Calculated properties

Within r2SCAN on r2SCAN+rVV10 geometries, one NO molecule in amorphous As2Se3 (at one cell's bottleneck, centred 1.83 Å from the nearest atom of the undisturbed glass, closest contact N to Se 2.56 Å) (remark: not checked against measurements; a learned potential made the glass; the search can miss sites where the gas takes an electron or reacts; a lower path may be missing) is found to have a permeation energy barrier ΔE_perm (top of the easiest pathway through the glass, with the free gas as zero) of 0.83 eV and a diffusion activation energy ED (maximum along the most favourable pathway through the glass, measured from the most stable site) of 0.89 eV.
the aqueous oxidation of the Si-Ge bond of SiH2-Ge on an edge of a ten-atom cage cut from silicon and capped with H, as on a (100) face, with Si elsewhere (a cluster model of SiGe) by peracetic acid (3 further explicit waters, etchant at 1 mol/L, an alternative to the lowest path found, multistep oxidation) was studied in LC-ωPBE-D3(BJ)/SMD//B3LYP-D4 (remark: this method missed its lab check; ωB97M-V's barriers for Ge and SiGe are far above those from measured etch rates), where its Gibbs free energy of activation ΔG‡ at 25 °C for the greatest climb from the reactants or any previously reached minimum equals 139.3 kJ mol⁻¹.
Within binary-encounter-Bethe (BEB) theory on G0W0 levels//ωB97X-D3(BJ), gaseous GeCl3(NH2) (name: aminotrichlorogermane) (remark: this method missed its lab check) is found to have a maximum total electron-impact ionization cross section of 15.6 Å².
An O atom (bonded to 2 In and 2 Zn; 2.87 Å from the defect) at an O vacancy holding two H (charge 0; as two H on metals; the missing O was bonded to 2 Ga and 1 Zn; nearest metals Zn at 1.7 Å, Ga at 1.9 Å, Ga at 2.1 Å, Ga at 3.1 Å and Zn at 3.3 Å) in amorphous phase of In-Ga-Zn-O with 1:2:1 cation stoichiometry was studied in r²SCAN (remark: not checked against measurements; a learned potential made the glass; with the core hole its sign may differ), where its initial-state chemical shift of the O 1s binding energy from its mean in the defect-free film equals -0.18 eV and its initial-state chemical shift of the O 1s XPS binding energy from the same atom's defect-free value equals 0.02 eV.
The reaction O-H* + O-AlMe2* → (O)2AlMe* + CH4 (later ligand exchange; following O-H* + AlMe3 → O-AlMe2* + CH4; the grafted Al is bonded to one O and one OH of the surface) on amorphous Ta2O5 with an areal OH density of 4.7 groups/nm² (1.27 nm² supercell) was studied in transition-state theory on RPBE//r2SCAN+rVV10 (remark: r2SCAN+rVV10 missed its lab check on barriers; one patch of a glass that a learned potential made), where its common logarithm of the reaction rate constant over the barrier (s⁻¹) at T = 100 °C equals -0.5, its common logarithm of the reaction rate constant over the barrier (s⁻¹) at T = 200 °C equals 2.2, its common logarithm of the reaction rate constant over the barrier (s⁻¹) at T = 300 °C equals 3.9 and its common logarithm of the reaction rate constant over the barrier (s⁻¹) at T = 400 °C equals 5.1.
Within r²SCAN, V_C near the nitrided SiO2/4H-SiC interface on the polar faces (1.3 Å into the 4H-SiC from interface 1, the Si face, (0001), of 4H-SiC against nitrided SiO2, at a site bonded to 4 Si) (remark: one site in one model; the same calculation in HSE06 missed its lab check) is found to have a disproportionation energy U_eff for 2 D^q → D^(q+1) + D^(q−1), q = -1 of 0.31 eV.
Within ωB97M-V/SMD//B3LYP-D4, TS2 (Ti(OH)3-OTi(OH)3 + HF, Ti–O cleavage, TiO2 cluster model, aq.) (4 further explicit waters, etchant at 1 mol/L, a path on which the metal first binds the new group; at this point: Ti-O breaks) is found to have a Wiberg bond index of the Ti–O bond to the leaving group of 0.06, an IAO charge on the central Ti atom of 1.43 e and an intrinsic atomic orbital (IAO) charge of the departing oxygen of -0.70 e.
An O atom (neighbours In at 2.03 Å (which has 5 O), In at 2.12 Å (5 O), In at 2.17 Å (5 O); 2.7 Å from the defect) at an O vacancy (charge 0; the missing O was bonded to 3 In; nearest metals In at 1.7 Å, In at 2.1 Å, In at 2.5 Å, In at 3.1 Å and In at 3.1 Å) in amorphous phase of In-Ga-Zn-O with 4:1:1 cation stoichiometry was studied in r2SCAN ΔSCF (remark: not checked against measurements; a learned potential made the glass; it may ionize in a larger cell), where its O 1s core-level shift (CLS) from the mean O binding energy in the pristine film equals -0.48 eV.
Within r2SCAN on PBEsol geometries, Ir on W's site at the 1/2⟨111⟩ 71° mixed dislocation in W [Im-3m] (Burgers vector 1/2⟨111⟩, line along ⟨111⟩, glide plane (110), one defect per 8.2 Å of line) (remark: this method missed its lab check) is found to have a dislocation binding energy Eb (Eb > 0 means attraction) of 1.31 eV.
Within HSE06 (partly with r2SCAN force constants) + T-matrix and Boltzmann transport, interstitial Au in zinc-blende GaAs [F-43m] (charge +1, no free-carrier scattering, 1e20 defects/cm³) (remark: the same calculation in r2SCAN missed its lab check on dopants that give free carriers; the defect's scattering is probably a little low; rough, as an atom is too loosely held to be harmonic) is found to have a phonon thermal conductivity kph at 300 K for a Casimir length of 20 nm of 5.16 W/(m·K), a phonon thermal conductivity kph at 300 K for a Casimir length of 100 nm of 8.81 W/(m·K) and a phonon thermal conductivity kph at 300 K for a Casimir length of 1000 nm of 12.5 W/(m·K).
The reaction Si-Si + HCl → Si-Cl + H-Si of one molecule with one Si-Si bond in silicon-rich amorphous SiN:H containing 13 at.% hydrogen (modeled as Si52N56H16) (lowest among the bonds of this kind examined) was studied in PBE0-D3(BJ) on r2SCAN+rVV10 geometries (remark: barely checked against measurements; the glass is a bond-switching model; probably about 0.2 eV too low, to judge by coupled cluster on molecules; the molecule may have easier ways to react; the attacked bond doesn't fully break; a higher saddle may lie on the way), where its relative TS energy ΔETS (w.r.t. the gas-phase reactant and guest-free glass) equals 0.78 eV.
Within PBEsol on r2SCAN geometries, migration of the Mg interstitial in orthorhombic dinickel silicide [Pnma] (lattice parameters b < a < c) (remark: not checked against measurements; the whole cell distorts, so it may depend on the cell's size) is found to have a migration energy along [010] of 1.25 eV, a barrier to long-range 3D migration of 1.67 eV and a dissolution energy of Mg at the rate-limiting saddle point (reference: bulk magnesium) of 5.34 eV.
Within HSE, a Ge substitutional on Al in cubic Al8SbAs7 [F-43m] (ordered-alloy host, Wyckoff position 16e, coordinated by 3 As and 1 Sb (mean bond length 2.49 Å)) (remark: this method missed its lab check) is found to have a (+/0) charge transition level above the VBM of 1.57 eV and a (+/0) charge transition level below the CBM of 0.09 eV.
Vanadium (V, which isn't a vacancy) on Ta's site in Ta3N5 [Cmcm] (on the 8f site with 6 N neighbours at a mean 2.09 Å) was studied in r2SCAN with HSE06 band edges (remark: less sure for a partly filled d or f shell; this method missed its lab check), where its (4+/0) charge transition level above the VBM equals 0.63 eV and its (4+/0) charge transition level below the CBM equals 1.64 eV.
wurtzite AlN alloyed with Mg and Mo at 6.25% and 2.08% of the cation sites, respectively (no applied stress, one quasirandom Al44Mg3MoN48 supercell, single-domain homogeneous reversal by way of the h-BN-type structure) was studied in r²SCAN (remark: not checked against measurements), where its energy barrier to polarisation reversal, ΔEb equals 187.9 meV per formula unit, its end-point energy difference of the switching path (final minus initial) at fixed dopant arrangement equals -5.0 meV per formula unit and its Ps = ΔP/2 along the c axis equals 131.8 μC/cm2.
Within r²SCAN, Si3Ge (P-4m2) with V on 2.08% of the Si sites (7.5×10²⁰ cm⁻³) (ordered alloy, periodic array of neutral dopants, site beside 2 Si and 2 Ge, at the undoped r2SCAN lattice, site symmetry mm2, no spin-orbit coupling) (remark: not checked against measurements; another form is close in energy, and other methods may prefer it; one dopant per cell can't show mixed charge states) is found to have a number of free carriers per dopant atom in the host bands of 0.00.
Within PBEsol on r2SCAN geometries, a Rh substitutional on Ta in tetragonal Ta4N5 [I4/m] (element-rich limits at μi = μi(pure element) or where a vacancy formation energy reaches zero, other compounds neglected) (remark: not checked against measurements) is found to have a dissolution energy of Rh from bulk Rh (Ta-rich) of 4.96 eV and a dissolution energy of Rh from bulk Rh (N-rich) of 2.13 eV.
gaseous InCl(OMe) (name: chloro(methoxo)indium) was studied in binary-encounter-Bethe (BEB) theory on G0W0 levels//ωB97X-D3(BJ) (remark: not checked against measurements), where its total electron-impact ionization cross section at 70 eV equals 12.7 Å², its total electron-impact ionization cross section at 100 eV equals 12.5 Å², its total electron-impact ionization cross section at 200 eV equals 10.2 Å², its total electron-impact ionization cross section at 500 eV equals 6.19 Å² and its total electron-impact ionization cross section at 1000 eV equals 3.81 Å².
the abstraction Pt(CH3)2(CO)2(g) + NH2(g) → Pt(CH2)(CH3)(CO)2(g) + NH3(g) was studied in ωB97X-D3(BJ), where its C–H bond distance (reacting bond, first reactant) equals 1.10 angstrom, its MBO(C–H) for the reacting bond in the first reactant equals 0.95, its Pt partial charge in the first reactant (Hirshfeld scheme) equals 0.27 e and its first-reactant Hirshfeld net charge on the reacting C equals -0.26 e.
Within r2SCAN on PBEsol geometries, O interstitial at the 60° 1/2⟨110⟩ dislocation in cubic aluminium [Fm-3m] (b = 1/2⟨110⟩, line direction ⟨110⟩, slip plane (111), defect spacing of 8.5 Å along the line) (remark: this method missed its lab check) is found to have a dislocation binding energy Eb (Eb > 0 means attraction) of 0.21 eV.
monoclinic (P21/c) HfO2 with Sr on 6.25% of the cation sites and Ta on 12.5% of the cation sites (stress-free, one quasi-random Hf26Ta4Sr2O64 cell) was studied in GGA-PBEsol (remark: not checked against measurements), where its energy difference from the polar Pca2_1 phase, E − E(Pca2_1) equals -69.1 meV per formula unit.
a substrate-free film of 7 cation layers cut parallel to (0001) from a wurtzite-type ZnO crystal (P63mc) (2×2 surface cell, positive face with 2 OH⁻ added, negative face with 2 H⁺ added, 1 Be replacing Zn per 36 Å² cell, located in the middle layers) was studied in r2SCAN on r2SCAN+rVV10 geometries (remark: not checked against measurements), where its solution energy (taking up wurtzite BeO and giving off wurtzite ZnO) equals 0.716 eV per Be.
Al on Zn's site next to Li on Zn's site in wurtzite ZnO [P63mc] (charge 0, Cs symmetry, atom: the defect's Al, with 4 O as neighbours) was studied in r²SCAN, where its single-atom spring constant k_max along the stiffest direction with all other atoms clamped equals 27.9 eV/Å², its on-site force constant along the intermediate principal axis (all other atoms fixed) equals 24.7 eV/Å² and its minimum principal value of the onsite force-constant tensor Φii (all other atoms clamped) equals 22.4 eV/Å².
a dangling bond on twofold Hf-coordinated O with H added near the interface between amorphous HfO2 and a MoS2 monolayer (z = 1.2 Å into amorphous HfO2, with z = 0 at interface 2) was studied in r2SCAN+rVV10 (remark: one site in one model; this method missed its lab check), where its d(O-H), q = 0 equals 0.965 angstrom, its harmonic O-H stretch frequency at charge 0 equals 3749 cm⁻¹, its fundamental O-H stretch frequency (anharmonic), charge state 0 equals 3570 cm⁻¹, its harmonic O-D stretch wavenumber at charge state 0 equals 2729 cm⁻¹ and its anharmonic O-D stretch wavenumber at charge state 0 equals 2634 cm⁻¹.
Within HISS, a N substitutional on O in A-type lanthanum sesquioxide (total magnetic moment 1 μB for q = +2 and 0 μB for q = +1) (remark: one charge is never the lowest (negative U); the host also self-traps holes; such values missed their lab check) is found to have an emission linewidth at 0 K for hole capture by the +1 charge state of 0.50 eV.
Within r2SCAN+rVV10, a free-standing rutile (P42/mnm) TiO2(100) slab with 6 cation layers (2 by 2 cell, each surface having taken up 5 HF for every 54 Å²) (remark: not checked against measurements) is found to have a ⟨d(F–cation)⟩ for surface F bound to 1 cation of 1.85 angstrom, an average Bader charge of surface F bonded to 1 cation of -0.69 e, an average metal–fluorine bond distance for surface F bonded to 2 cations of 2.00 angstrom, an average net atomic charge (Bader) of surface fluorine with 2 cation neighbors of -0.72 e, an average metal–oxygen bond distance for surface O bonded to 2 cations of 1.85 angstrom and an average net atomic charge (Bader) of surface oxygen with 2 cation neighbors of -1.08 e.
the gas-phase protolysis Ni(tmeda)Cl2 + CH3CH(CH3)OH → Ni(CH3CH(CH3)O)(tmeda)Cl + HCl (tmeda: tetramethylethylenediamine) was studied in PW6B95-D3(BJ)//ωB97X-D3(BJ) (remark: the same calculation in ωB97M-V missed its lab check on transition metals' reaction enthalpies), where its molar reaction enthalpy ΔrH at T = 298 K equals 95.1 kJ mol⁻¹.
Cu diffusion along the Σ13 (31-40)[0001] symmetric tilt grain boundary in hcp Ru was studied in r²SCAN (remark: this method missed its lab check), where its total activation energy for diffusion along [0001] equals 2.78 eV, its total activation energy for diffusion along [5-720] equals 2.94 eV, its activation energy in the easiest direction minus the bulk value equals -1.96 eV and its activation energy in the easiest direction minus the bulk value, plus the segregation energy equals -2.68 eV.
Within PBEsol ΔSCF on r2SCAN+rVV10 geometries, a C atom (bonded to H, N and C; one of 2 alike) of intact adsorbed pyridine on In2O3(111) (bixbyite, clean surface) (adsorbed at a surface density of 0.56 × 10¹⁴ per cm²) (remark: less sure, as electrons probably drifted into a level that the hole pulls down) is found to have a binding energy Eb of the carbon 1s level with respect to the vacuum level of the surface without adsorbates (calibrated to one measured line) of 291.37 eV.
An O atom (bonded to 1 In, 1 Ga and 2 Zn; to 1 In, 1 Ga and 1 Zn without the defect; 3.66 Å from the defect) at an O vacancy holding one H (charge +1; as H on metal; the missing O was bonded to 2 In and 2 Zn; nearest metals Zn at 2.0 Å, In at 2.1 Å, In at 2.1 Å, Ga at 3.7 Å and Ga at 3.7 Å) in amorphous phase of In-Ga-Zn-O with 5:1:6 cation stoichiometry was studied in r²SCAN (remark: such values missed their lab check; a learned potential made the glass; includes a lasting rearrangement of the glass), where its C_Q(¹⁷O) equals 2.65 MHz and its electric-field-gradient (EFG) asymmetry η equals 0.82.
A Si atom (in Cl5H5HfN3Si2; bonded to 2 N, 2 Cl and Si) of the adsorbed product of the step Hf-N-H* + Si2Cl6 → Hf-N-Si(SiCl3)Cl2* + HCl (earlier: HfCl4 binds at N-H and loses Cl as HCl, then NH3 replaces the grafted group's Cl with NH2, releasing HCl (three times); SiCl3 = trichlorosilyl) on (0001)-oriented β-Si3N4 with surface concentrations of 6.0 × 10¹⁴ NH2/cm² and 6.0 × 10¹⁴ NH/cm² (adsorbed at a surface density of 0.67 × 10¹⁴ per cm²) was studied in r2SCAN ΔSCF on r2SCAN+rVV10 geometries (remark: its lab check passed, but had no case like this; the product may have lower forms), where its binding energy Eb of the silicon 2p3/2 level with respect to the vacuum level of the surface without adsorbates (calibrated to one measured line) equals 104.92 eV, its Si 2p3/2 relative binding energy (substrate line set to zero) equals 0.25 eV, its initial-state component of the Si 2p3/2 binding energy shift with respect to the substrate line equals 0.32 eV and its final-state contribution to the Si 2p3/2 core-level shift relative to the substrate peak equals -0.07 eV.
Within r2SCAN-D4//ωB97X-D3(BJ), the homogeneous gas-phase silylation step VCl4 + SiHCl3 → V(SiCl3)Cl3 + HCl (remark: not checked against measurements) is found to have a molar reaction enthalpy ΔrH at T = 298 K of 121.0 kJ mol⁻¹.